Calculated properties

[PBEsol] Ti on the Al site at the coincidence interface between Al3Sc(111) and Ta-terminated TaN(0001) in the WC structure, 1 solute per 0.87 nm², 1:4 surface unit cell match, twist angle 0°, TaN strain -1.6% and -1.6% (remark: the same calculation in r2SCAN missed its lab check; an idealized interface, with no sites tried inside the TaN; the conductor would break within itself first): Δ(2γ_int) per solute atom in the Rice-Wang model, solute on the Al3Sc fracture surface (negative = embrittling) = 0.12 eV
[PBEsol] W substituting for Al at the Σ7 (321)[-111] symmetric tilt grain boundary in CsCl-type NiAl, solute concentration at the boundary of 1 atom/0.92 nm² (remark: not checked against measurements): solute-induced change in the work of separation per solute atom in the Rice-Wang model, lowest-energy site on either fracture surface (negative = embrittling) = 0.10 eV
[PBEsol] Ti in place of Si at the coincidence heterointerface of tetragonal WSi2(110) and Si-terminated zinc-blende (3C) SiC(111), 1 solute per 0.71 nm², 4:9 surface unit cell match, twist angle 0.2°, SiC strain -1.7% and -2.5% (remark: the same calculation in r2SCAN missed its lab check; an idealized interface, with no sites tried inside the SiC): Δ(2γ_int) per solute atom in the Rice-Wang model, solute on the WSi2 fracture surface (negative = embrittling) = 0.21 eV
[PBEsol] Mg at the Σ9 (114)[1-10] symmetric tilt grain boundary in fcc Rh, one solute atom per 1.23 nm² (remark: only its sign in r2SCAN was checked against measurements; the fracture surfaces are metastable): solute-induced change in the work of separation per solute atom in the Rice-Wang model, lowest-energy site on either fracture surface (negative = embrittling) = -0.54 eV
[r2SCAN] Nb in the symmetric tilt Σ3(112)/[1-10] GB of fcc Cu, solute concentration at the boundary of 1 atom/0.63 nm² (remark: only its sign was checked against measurements): solute-induced change in the work of separation per solute atom in the Rice-Wang model, lowest-energy site on either fracture surface (negative = embrittling) = 0.24 eV, change in work of separation per area, solute in the most favourable surface site on either side of the fracture = 0.06 J/m²
[RPBE] Si-site Ta at the commensurate tetragonal MoSi2(110)/TiN(111) heterointerface, Ti-terminated on the TiN side, 1 solute per 0.71 nm², 4:9 surface unit cell match, twist angle 0.1°, TiN strain 0.9% and 0.6% (remark: the same calculation in r2SCAN missed its lab check; an idealized interface, with no sites tried inside the TiN; the conductor would break within itself first): Δ(2γ_int) per solute atom in the Rice-Wang model, solute on the TiN fracture surface (negative = embrittling) = 1.92 eV
[RPBE] Cu(111)/bcc Ta(110) CSL heterointerface containing Ir, interfacial solute density of one atom per 0.78 nm², 14:10 surface cells in coincidence at 10.2°, tantalum layer strained by 3.1% and -2.7% (remark: the same calculation in r2SCAN missed its lab check; an idealized interface, with no sites tried inside the Ta; the conductor would break within itself first): solute-induced change in the work of separation per solute atom in the Rice-Wang model, solute on the Ta side after fracture (negative = embrittling) = -0.25 eV
[RPBE] Mn segregant at the Ta-terminated Ir(111)/WC-type TaN(0001) coincidence interface, 1 solute per 1.02 nm², 16:13 surface unit cell match, twist angle 13.9°, TaN strain 2.7% and 2.7% (remark: the same calculation in r2SCAN missed its lab check; an idealized interface, with no sites tried inside the TaN; the conductor would break within itself first): solute-induced change in the work of separation per solute atom in the Rice-Wang model, solute on the Ir side after fracture (negative = embrittling) = -0.01 eV
[r2SCAN] Ga at the Σ13 (510)[001] symmetric tilt grain boundary in bcc Mo, one solute atom per 0.76 nm² (remark: only its sign was checked against measurements): solute-induced change in the work of separation per solute atom in the Rice-Wang model, lowest-energy site on either fracture surface (negative = embrittling) = -1.17 eV, change in work of separation per area, solute in the most favourable surface site on either side of the fracture = -0.25 J/m²
[r2SCAN] Ru-for-Al substitution at the CSL interface of NiAl(110) and 3C-SiC(111) (Si-terminated), 1 solute per 1.16 nm², 10:14 surface unit cell match, twist angle 10.9°, SiC strain 1.4% and -0.6% (remark: this method missed its lab check; an idealized interface, with no sites tried inside the SiC): Δ(2γ_int) per solute atom in the Rice-Wang model, solute on the NiAl fracture surface (negative = embrittling) = 0.64 eV, change in work of separation per unit area, solute on the NiAl fracture surface = 0.09 J/m²
[RPBE] interfacial Mg at coincident W(001)/TiN(001), 1 solute per 0.80 nm², 8:9 surface unit cell match, twist angle 45°, TiN strain -0.2% and -0.2% (remark: the same calculation in r2SCAN missed its lab check; an idealized interface, with no sites tried inside the TiN): Δ(2γ_int) per solute atom in the Rice-Wang model, solute on the TiN fracture surface (negative = embrittling) = 1.22 eV
[r2SCAN] In segregated to the coincidence interface between Mo(110) and Ru(0001), interfacial solute density of one atom per 1.05 nm², 15:16 surface cells in coincidence at 24.7°, ruthenium layer strained by 3% and 0.9% (remark: this method missed its lab check; an idealized interface, with no sites tried inside the Ru): solute-induced change in the work of separation per solute atom in the Rice-Wang model, solute on the Mo side after fracture (negative = embrittling) = -1.71 eV, change in ideal work of separation per area, solute remaining on the Mo surface = -0.26 J/m²
[r2SCAN] Ga segregant at the coincidence interface between Mo(110) and β-Si3N4(0001), 1 solute per 1.05 nm², 15:2 surface unit cell match, twist angle 19.5°, Si3N4 strain 3.6% and 1.5% (remark: this method missed its lab check; an idealized interface, with no sites tried inside the Si3N4; the fracture surfaces are metastable; may not be fully relaxed; the parted face has a broken bond, near which the guest sits; includes a transfer of charge that parted faces wouldn't have): Δ(2γ_int) per solute atom in the Rice-Wang model, solute on the Si3N4 fracture surface (negative = embrittling) = -1.40 eV, change in work of separation per unit area, solute on the Si3N4 fracture surface = -0.21 J/m²
[PBEsol] interstitial boron at the commensurate Ru(0001)/NiAl(110) interface, interfacial solute density of one atom per 0.93 nm², 8:15 surface cells in coincidence at 30°, ruthenium layer strained by -0.2% and -2.2% (remark: the same calculation in r2SCAN missed its lab check; an idealized interface, with no sites tried inside the Ru; the conductor would break within itself first): solute-induced change in the work of separation per solute atom in the Rice-Wang model, solute on the Ru side after fracture (negative = embrittling) = 0.30 eV
[RPBE] interfacial V in the Cu(111)/Ti-TiN(111) coincidence interface (Ti-terminated TiN), 1 solute per 0.66 nm², 4:3 surface unit cell match, twist angle 30°, TiN strain -2.4% and -2.4% (remark: the same calculation in r2SCAN missed its lab check; an idealized interface, with no sites tried inside the TiN; the conductor would break within itself first): solute-induced change in the work of separation per solute atom in the Rice-Wang model, solute on the Cu side after fracture (negative = embrittling) = 0.39 eV
[PBEsol] Co at the coherent interface of Ir(111) with Ru(0001), one solute atom per 0.77 nm², matched at 1:1 surface cells, rotated by 0°, Ru strained by 0.5% and 0.5% (remark: the same calculation in r2SCAN missed its lab check; an idealized interface, with no sites tried inside the Ru; the conductor would break within itself first): solute-induced change in the work of separation per solute atom in the Rice-Wang model, solute on the Ru side after fracture (negative = embrittling) = 0.96 eV
[PBEsol] Pd at the [1-210](20-21) STGB in hcp Ru (tilt axis [1-210], boundary plane (20-21)), solute concentration at the boundary of 1 atom/0.72 nm² (remark: only its sign in r2SCAN was checked against measurements): effect of solute on work of separation, per solute atom, Rice-Wang (positive = cohesion-enhancing, negative = embrittling), without solute rearrangement to other surface sites = -0.52 eV
[r2SCAN] boron impurity at the CSL Σ5 (210)[001] symmetric tilt boundary in fcc gold, solute concentration at the boundary of 1 atom/0.76 nm² (remark: only its sign was checked against measurements): solute-induced change in the work of separation per solute atom in the Rice-Wang model, lowest-energy site on either fracture surface (negative = embrittling) = -0.20 eV, change in work of separation per area, solute in the most favourable surface site on either side of the fracture = -0.04 J/m²
[r2SCAN] substitutional Zr on the Cu sublattice at the (211) twin boundary in θ-CuAl2, solute concentration at the boundary of 1 atom/0.74 nm² (remark: not checked against measurements; a lower, rearranged form isn't counted; may depend strongly on the coverage): effect of solute on work of separation, per solute atom, Rice-Wang (positive = cohesion-enhancing, negative = embrittling), without solute rearrangement to other surface sites = 0.21 eV, work of separation with solute minus that without, per area (solute not moved to another surface site after cleavage) = 0.05 J/m², FS segregation energy of the solute from a substitutional site in bulk CuAl2, solute remaining at the site exposed by cleavage (negative = bound) = -1.02 eV
[PBEsol] Al substituting for Si at the (114)[1-10] symmetric tilt grain boundary in C11b MoSi2, one solute atom per 0.81 nm² (remark: not checked against measurements; the fracture surfaces are metastable): solute-induced change in the work of separation per solute atom in the Rice-Wang model, lowest-energy site on either fracture surface (negative = embrittling) = -0.09 eV
[r2SCAN] Si at a Σ17(530)[001] STGB of bcc W, solute concentration at the boundary of 1 atom/0.88 nm² (remark: only its sign was checked against measurements): solute-induced change in the work of separation per solute atom in the Rice-Wang model, lowest-energy site on either fracture surface (negative = embrittling) = -1.67 eV, change in work of separation per area, solute in the most favourable surface site on either side of the fracture = -0.30 J/m²
[r2SCAN] B interstitial at the Σ3(111)[1-10] symmetric tilt boundary in CaF2-type NiSi2, solute concentration at the boundary of 1 atom/0.88 nm² (remark: not checked against measurements; on the faces it's nearly two separate defects): solute-induced change in the work of separation per solute atom in the Rice-Wang model, lowest-energy site on either fracture surface (negative = embrittling) = 0.98 eV, change in work of separation per area, solute in the most favourable surface site on either side of the fracture = 0.18 J/m²
[RPBE] Co substituting for Si at the (211) twin boundary in C11b WSi2, one solute atom per 0.85 nm² (remark: not checked against measurements): solute-induced change in the work of separation per solute atom in the Rice-Wang model, lowest-energy site on either fracture surface (negative = embrittling) = 1.34 eV
[RPBE] Ni substituting for Ir at the Σ3 (111)[1-10] symmetric tilt grain boundary in IrAl with the CsCl structure, solute concentration at the boundary of 1 atom/0.62 nm² (remark: not checked against measurements; the fracture surfaces are metastable): solute-induced change in the work of separation per solute atom in the Rice-Wang model, lowest-energy site on either fracture surface (negative = embrittling) = -0.72 eV